Calculated properties

Formula; Symmetry; System; Functional; Remark; Result
monoclinic hafnium(IV) oxide; P2_1/c, No. 14; F_O-In_Hf associate, at the O site with 3 Hf neighbors (average distance 2.08 Å), spin moment 1 μB in the -1 charge state and 0 μB in the -2 charge state; DD-r2SCAN; "one charge is never the lowest (negative U); it has rearranged away from the named sites; one vibration describes it poorly; the host also self-traps holes; from an extrapolated curve; such barriers missed their lab check, and real ones can be far lower"; Eb (Marcus), hole capture, q = -2 1.18 eV
interstitial H defect in the near-interface region of an amorphous SiO2/monolayer MoS2 stack; -; site in a-SiO2 at 5.1 Å from interface no. 2, bound to 1 O in the +1 state and to 1 Si in the -1 state; HISS; "one site in one model; one charge is only metastable; its depth differs with its charge; the same calculation in HSE06 missed its lab check"; trap level Et(+1/0) measured from EV of the MoS2 monolayer 2.55 eV
V_Al near the Al0.25Ga0.75N/GaN(0001) interface, with the Al0.25Ga0.75N pseudomorphic; -; Ga-polar (0001) GaN/Al0.25Ga0.75N interface 1, 1.6 Å into the Al0.25Ga0.75N, site with 4 N bonds; HSE; "one site in one model; a metastable level; the defect moves or rebonds away from this site; a broken-symmetry spin state; this method missed its lab check"; "+2/+1 CTL relative to the GaN VBM 0.98 eV; distance below the GaN CBM of the Fermi level at which charge states +2 and +1 have equal formation energy 2.23 eV; +2/+1 CTL relative to the Al0.25Ga0.75N VBM 1.18 eV; distance below the Al0.25Ga0.75N CBM of the Fermi level at which charge states +2 and +1 have equal formation energy 2.53 eV"
hydroxylated rutile SnO2(110) with 4.7 terminal and 4.7 bridging OH per nm²; -; "surface Sn atom (bonded to 5 O, and to O of the adsorbate; 1.9 Å below the adsorbate-free surface's top heavy atom) beside the adsorbed product of the step OH* + EtOH → OEt* + H2O, adsorption density 0.78 nm⁻²"; HSE06 ΔSCF on r2SCAN+rVV10 geometries; "its lab check passed, but had no case like this; the product may have lower forms"; ΔEB(Sn 3d5/2) relative to the substrate line 0.00 eV
α-cristobalite SiO2(101) with 4.9 single silanols per nm²; -; "reaction B-O-H* + ZnEt2 → B-O-ZnEt* + C2H6 (next cycle's ligand exchange; following O-H* + BCl3 → O-BCl2* + HCl and then O-BCl2* + H2O → O-BCl(OH)* + HCl and then O-BCl(OH)* + H2O → O-B(OH)2* + HCl; the grafted B is bonded to one O of the surface), 1.63 nm² cell"; rev-vdW-DF2//r2SCAN+rVV10; r2SCAN+rVV10 missed its lab check on barriers; "intrinsic activation energy (adsorbed state to transition state) 0.57 eV; relative energy of the TS (separated reactants = 0) 0.01 eV; reverse barrier from the adsorbed products 1.51 eV; overall energy barrier including desorption (largest rise from any state to a subsequent one) 0.57 eV"
a-InGaO (In:Ga = 2:1); -; "O atom (bonded to 2 In and 2 Ga; 3.95 Å from the defect) at an O vacancy (charge 0; the missing O was bonded to 3 In; nearest metals In at 1.7 Å, In at 2.0 Å, In at 2.2 Å, In at 3.2 Å and In at 3.3 Å)"; r²SCAN; "such values missed their lab check; a learned potential made the glass; the sign means little, as η is near 1"; "¹⁷O QCC (C_Q) 2.56 MHz; asymmetry parameter η of the electric field gradient tensor 0.90"
a-GaZnO (Ga:Zn = 1:1); -; "O atom (bonded to 1 Ga and 2 Zn; 3.89 Å from the defect) at interstitial H (charge +1; as a hydroxyl; nearest metals Zn at 2.3 Å, Zn at 2.3 Å, Ga at 2.4 Å, Zn at 2.5 Å and Ga at 3.0 Å)"; r²SCAN; "such values missed their lab check; a learned potential made the glass"; "¹⁷O QCC (C_Q) 3.75 MHz; asymmetry parameter η of the electric field gradient tensor 0.71"
Ru(0001) (clean surface); -; "surface Ru atom (bonded to 9 Ru, and to O of the adsorbate; 0.1 Å above the adsorbate-free surface's top heavy atom) beside intact adsorbed Hf(MeCp)2Me(OMe), adsorption density 0.63 nm⁻²"; PBEsol ΔSCF on r2SCAN+rVV10 geometries; "its lab check passed, but had no case like this; partly dissociated, with a bond stretched by over 18%; at best metastable, as a reacted form is lower"; "binding energy of the Ru 3d5/2 photoemission line (zero at the Fermi level, calibrated using one measured line) 279.84 eV; ΔEB(Ru 3d5/2) relative to the substrate line -0.15 eV"
reaction SiCl2N(C(CH3)(NCH(CH3)2))(CH(CH3)2)* → iPr-amd* + SiCl2* on Ni/Si-terminated NiSi(010) (axes b < a < c); -; iPr-amd: N,N'-diisopropylacetamidinate; r2SCAN+rVV10//rev-vdW-DF2; not checked against measurements; ΔrE for separately adsorbed species -0.93 eV
Ta(110) (clean surface); -; "C atom (in C2H5Al; bonded to 3 H and Al) of reacted AlMe3 (split into C2H5Al (on Ta), H (on Ta) and CH3 (on Ta)), adsorption density 0.81 nm⁻²"; RPBE ΔSCF on r2SCAN+rVV10 geometries; "its lab check passed, but had no case like this; other products may be lower; a charge-transfer final state, so the main line may lie higher"; binding energy of the C 1s photoemission line (zero at the Fermi level, calibrated using one measured line) 283.61 eV
amorphous In-Ga-Zn oxide (In:Ga:Zn = 2:1:2); -; nearest metal to an H on metal at an O vacancy holding two H (charge 0); r²SCAN; "such values missed their lab check, which had only other elements; a learned potential made the glass; some sites include a lasting rearrangement of the glass"; "site-averaged magnitude of C_Q for ¹¹⁵In (7 sites with In in that position) 282 MHz; minimum magnitude of the ¹¹⁵In quadrupolar coupling constant C_Q over 7 In sites 113 MHz; max. absolute ¹¹⁵In QCC (C_Q, 7 In sites) 471 MHz; 1σ width of the distribution of indium-115 quadrupolar coupling (C_Q) magnitudes over 7 In sites 133 MHz"
gaseous SbH2I; -; name: dihydridoiodoantimony; binary-encounter-Bethe (BEB) theory on G0W0 levels//ωB97X-D3(BJ); this method missed its lab check; total electron ionization (EI) cross-section maximum 11.6 Å²
bare tetragonal SrTiO3(001), SrO-ended; -; ordered monolayer of the carboxylic acid C5H10O2 (R-COOH → RCOO* + H*, R = butyl, H* on a surface anion); r2SCAN+rVV10 on rev-vdW-DF2 geometries; this kind of calculation missed its lab check; surface coverage giving the lowest energy per molecule, out of 3.3 and 4.95 3.30 molecules/nm²
an O vacancy near the interface of amorphous La2O3 on amorphous HfO2; -; 2.3 Å into the amorphous HfO2 from interface 1, at a site bonded to 3 Hf; HSE; one site in one model; "net spin magnetic moment in charge state 0 0.00 Bohr magnetons; shortest Hf-Hf distance across the vacancy in charge state 0 3.22 Å"
reaction Hf(HN(CH3)2)(N(CH3)2)2N* → Hf(N(CH3)2)2N* + HN(CH3)2* on Hf/N-terminated HfN(100); -; -; RPBE//rev-vdW-DF2; this method puts whole depositions too far uphill; ΔrE for separately adsorbed species 0.28 eV
β-Si3N4(0001) with 6.0 NH2 and 6.0 NH per nm²; -; "reaction N-Ti(NH2)(NMe2)2* + NH3 → N-Ti(NH2)2(NMe2)* + HNMe2 (co-reactant's ligand exchange; following N-H* + Ti(NMe2)4 → N-Ti(NMe2)3* + HNMe2 and then N-Ti(NMe2)3* + NH3 → N-Ti(NH2)(NMe2)2* + HNMe2; the grafted Ti is bonded to one NH of the surface), 1.50 nm² cell"; HSE06-D3(BJ)//r2SCAN+rVV10 with a CCSD(T) cluster correction; r2SCAN+rVV10 missed its lab check on barriers; "intrinsic activation energy (adsorbed state to transition state) 1.07 eV; relative energy of the TS (separated reactants = 0) 0.75 eV; reverse barrier from the adsorbed products 0.48 eV; overall energy barrier including desorption (largest rise from any state to a subsequent one) 1.07 eV"
CH2CC adsorbed on Al/Cu-terminated θ-CuAl2(101); -; -; RPBE//rev-vdW-DF2; the same calculation in rev-vdW-DF2 missed its lab check; reaction energy of formation from gaseous CH4 and gaseous H2 5.26 eV
cubic gallium monoarsenide; -; substitutional vanadium impurity at the gallium site, charge -1, spin 3/2, about C3v symmetry, nucleus: V with 4 As at 2.50 to 2.51 Å, part of the defect and with the most spin; HSE; not checked against measurements; "⁵¹V nuclear quadrupole coupling constant (NQCC) 6.24 MHz; ηQ 0.00"
Cl-terminated Si0.5Ge0.5(100)-(2×1) surface with one Cl per dimer atom; -; etch step Cl(g) → Cl (on the site's own Ge), with none of the surface's bonds parted, though Ge-Ge is stretched to 3.0 Å (the first reaction of Cl• near the Ge-Si dimer bond of (*Ge)2(*SiCl)GeCl), site Ge initially bonded to Cl (2.16 Å), Ge (2.44 Å), Ge (2.45 Å) and Si (2.47 Å), 1.22 nm² cell; RPBE//r2SCAN+rVV10; "r2SCAN+rVV10 missed its lab check on barriers; a structure isn't fully relaxed; another bond may react more easily; its electronic state is in doubt; one random arrangement of the alloy; semilocal DFT tends to lower or remove radicals' barriers; the etchant has already bound at the start; the saddle covers only part of the step; the saddle may be that of another motion"; barrier height for the reverse reaction 0.08 eV
ruthenium monosilicide (RuSi); Pm-3m, No. 221; (110)[001] shear superimposed on a constant hydrostatic tensile stress of 2 GPa, other stress components relaxed, stress and strain relative to the hydrostatic state; r²SCAN; -; "length of the most stretched Ru–Si bond at 0% shear strain 2.529 Å; length of the most stretched Ru–Si bond at 1.4% shear strain 2.546 Å; length of the most stretched Ru–Si bond at 3.5% shear strain 2.572 Å; length of the most stretched Ru–Si bond at 7% shear strain 2.622 Å; length of the most stretched Ru–Si bond at 10.5% shear strain 2.679 Å"
amorphous Ga-Zn oxide (Ga:Zn = 1:5); -; O atom (neighbours Ga at 1.83 Å (which has 4 O), Zn at 1.96 Å (4 O), Zn at 1.99 Å (4 O), Zn at 2.44 Å (5 O)), defect-free, quenched sample 7, 1 eV broadening, energy scale calibrated to ZnO's measured peak; r2SCAN with half a core hole; "such values missed their lab check; a learned potential made the glass"; "oxygen K-edge photoabsorption onset (defined by σ reaching 0.25 Mb) 531.96 eV; absorption-weighted mean photon energy ⟨E⟩ at the O K edge from 528 to 548 eV 538.91 eV; 1st peak energy in O K-XANES (of 4 peaks) 534.5 eV; energy of the 2nd of 4 peaks in the O K-edge XANES 536.6 eV; O K-edge photoabsorption peak location (no. 3 of 4) 539.0 eV; energy of the 4th of 4 peaks in the oxygen K-edge X-ray absorption spectrum 545.4 eV"
wurtzite AlN; P63mc; Be on Al's site next to Hf on Al's site, charge 0, atom: N with 1 Be at 1.84 Å, 2 Al at 1.87 Å and 1 Hf at 2.00 Å, 1.8 Å from the defect; r2SCAN ΔSCF; such values missed their lab check; "N 1s core-level shift (CLS) referenced to the ideal bulk crystal -0.36 eV; initial-state contribution to the N 1s core-level shift relative to the perfect crystal -0.14 eV; final-state contribution to the N 1s core-level shift relative to the perfect crystal -0.22 eV"
elementary step cyclo[CH2CH2CH2CH2CH2CH]* → cyclo[CH2CH2CH2CH2CHCH]* + H* on the Pt(111) surface; -; -; harmonic transition-state theory on optB88-vdW//rev-vdW-DF2; the same calculation in rev-vdW-DF2 missed its lab check on barriers; "log10 of the rate constant of the forward reaction in s⁻¹ at 200 °C 4.3; log10 of the rate constant of the forward reaction in s⁻¹ at 300 °C 5.8; log10 of the rate constant of the forward reaction in s⁻¹ at 400 °C 6.9; log10 of the reverse reaction rate per site in s⁻¹ at unit coverages and 300 °C 4.4"
Ir(111), with a quarter layer of O in fcc hollows (2×2); -; "Cl atom (bonded to Sn, and to Ir of the surface; one of 2 alike) of intact adsorbed SnCl4, coverage 0.98 per nm²"; PBEsol ΔSCF on r2SCAN+rVV10 geometries; "its lab check passed, but had no case like this; at best metastable, as a reacted form is lower"; binding energy of the Cl 2p3/2 photoemission line (zero at the Fermi level, calibrated using one measured line) 197.78 eV
a single Bi adatom at an A step (with a square microfacet) of Al(111); -; -; r2SCAN+rVV10; -; E_step − E_terrace (adatom at the lower step edge) -0.383 eV
bare hexagonal La2O3(0001); -; ordered monolayer of the sulfonic acid C8H18O3S (R-SO3H → RSO3* + H*, R = octyl, H* on a surface anion), 2.99 molecules/nm², 2 per cell; rev-vdW-DF2; "not checked against measurements; includes a rearrangement of the surface"; "average reaction energy per adsorbate (uncoated surface and gas as reference, negative = favourable) -3.12 eV; SAM formation energy per area vs the unfunctionalized surface and gas-phase precursor (favorable when negative) -9.4 eV/nm²"
an O vacancy near the interface of SiO2 on Si(110); -; 3.4 Å into the amorphous SiO2 from interface 2, at a site bonded to 2 Si; HSE; "one site in one model; a metastable level; the carrier is trapped on other atoms nearby; its rebonding leaves an atom further out short of a bond; this method missed its lab check"; "Et − Ev (+2/+1), Si 0.42 eV; E_CBM(Si) − ε(+2/+1) 0.71 eV; (+2/+1) charge transition level above the VBM of amorphous SiO2 4.02 eV; (+2/+1) charge transition level below the CBM of amorphous SiO2 3.46 eV"
added helium atom in amorphous Ta4N5; -; average over simulation cells, zero-point energy not included; PBEsol on rescaled r2SCAN geometries; "not checked against measurements; a cell of the glass isn't fully settled; the settled glass's own saddles weren't calculated, which makes the barrier unsure; for H in metallic glasses such barriers are mostly above the measured ones; a learned potential made the glass"; "solution energy plus diffusion barrier per atom, from He gas 3.38 eV; activation energy for diffusion Qd 2.70 eV"
monoclinic zirconium(IV) oxide; -; Li_Zr, charge -3, C1 symmetry, atom: the defect's Li, with 4 O as neighbours; r²SCAN; -; "highest local vibrational mode (LVM) frequency with only this atom allowed to move 379 cm⁻¹; single-atom vibrational frequency along the axis of intermediate stiffness with all other atoms frozen 277 cm⁻¹; single-atom vibrational frequency in the softest direction with all other atoms frozen 237 cm⁻¹"
Nb2N; P-31m; Be on N's site, the lowest of the inequivalent sites, rich limits set by the pure elements or spontaneous vacancies, ignoring other compounds; RPBE on r2SCAN geometries; not checked against measurements; "heat of solution of bulk beryllium at the Nb-rich limit 0.89 eV; heat of solution of bulk beryllium at the N-rich limit 3.33 eV"
cubic gallium monophosphide; -; Cr_Ga, 1 × 10^20 defects per cm^3, each with charge -1 and 4 unpaired electrons, no phonon scattering by free carriers; PBEsol (partly with r2SCAN force constants) + T-matrix and Boltzmann transport; "the same calculation in r2SCAN missed its lab check on dopants that give free carriers; the defect's scattering is probably a little low; leaves out scattering by the defect's spin or reorientation; rough, as its electronic state depends on the k-points; sensitive to a small gap between the defect's levels"; "phonon thermal conductivity degradation (T = 300 K) 78 %; added lattice thermal resistivity Δ(1/κL) at room temperature 37 m K/kW"
V_N near the Si3N4/GaN(1-100) interface; -; a-Si3N4 side, 3.5 Å from interface 2, site with 3 Si nearest neighbors; TASK; "one site in one model; the defect moves or rebonds away from this site; the same calculation in HSE06 missed its lab check"; +1/-1 CTL relative to the GaN VBM 2.79 eV